DFT results

Crystal & Space group & Case & Method & Remark & Result \\
\hline
InGaZnO$_4$ (amorphous, low density, 5.53 g/cm³) & - & O atom (bonded to 1 In, 2 Ga and 1 Zn; 3.66 Å from the defect) at an O vacancy (charge +2; the missing O was bonded to 2 In and 1 Ga; nearest metals In at 2.5 Å, Ga at 3.0 Å, In at 3.0 Å, Zn at 3.1 Å and In at 3.3 Å) & LAK on r2SCAN geometries & such values missed their lab check; a learned potential made the glass & ¹⁷O QCC (C_Q) -3.47 MHz \\
bare α-quartz SiO2(0001), closed by siloxane bridges & - & band of the Si-O stretch of O bonded to Hf and Si (mixed with the motion of the slab's own bonds; one mode per cell) at the reacting site after the step HfCl4 → HfCl3* + Cl*, 1.4 nm² supercell & rev-vdW-DF2 & the product may have lower forms & mean bond distance of the stretching bonds 1.619 Å \\
monoclinic HfO$_2$ & P2$_1$/c, #14 & C-for-O substitution, on O bonded to 3 Hf at 2.08 Å on average, magnetization 0 μB per cell at charge +6 and 1 μB per cell at charge +5 & HISS & it has rearranged away from the named sites; one charge is never the lowest (negative U); an unsure charge correction; such values missed their lab check & PL FWHM (0 K, electron capture, initial charge +6) 0.49 eV \\
Si(100)-(2×1), with one NH2 and one H on each dimer, and every NH2 on the same side of the row & - & reacted SiH2Cl2 (split into ClH4NSi (with NH2 from the slab, with no bond to the surface) and Cl (on Si)), coverage 0.85 per nm² & r2SCAN on r2SCAN+rVV10 geometries & other products may be lower & adsorption-induced vacuum level shift ΔE$_{vac}$ (relative to the surface without adsorbate) 0.45 eV \\
CH$_3$NHCHCH$_2$/Ru(0001) & - & - & optB88-vdW//rev-vdW-DF2 & the same calculation in rev-vdW-DF2 missed its lab check on binding energies & adsorption free energy in the harmonic approximation at 200 °C and 10 Pa -0.58 eV; adsorption free energy in the harmonic approximation at 300 °C and 10 Pa -0.28 eV; adsorption free energy in the harmonic approximation at 400 °C and 10 Pa 0.01 eV \\